formula, symmetry, method, result
LuCuSi, P63/mmc, r²SCAN, solar absorptance of a flat surface 43 %; LSPR quality factor −ε′/ε″ (λ = 633 nm) 0.47; optical reflectivity at a wavelength of 633 nm 65 %; polarization-dependent reflectance difference (633 nm) 4 points; middle principal plasma frequency normalised by the highest 1
Y3AlC, Pm-3m, r2SCAN+rVV10, "width of the energy window where the principal components of Re ε differ in sign 0.00 eV; chroma in the L*a*b* color space 9; perceptual lightness L* 74; a* (+ red, − green) 1; b* -9; solar absorptance of a flat surface 54 %"